First-principles data

Formula & Symmetry & Case & Method & Result \\
\hline
SnTiSi2O8 & P-4m2 & - & PBEsol & D_calc 2.246 g/cc; nearest-neighbor distance averaged over all atoms 1.664 angstrom; unit-cell edge length a 5.670 angstrom; unit cell dimension c 8.067 angstrom \\
WV3O8 & P1 & on the lattice of Hf3WO8 & PBE & maximum spin magnetic moment on a single atom 1.418 μB \\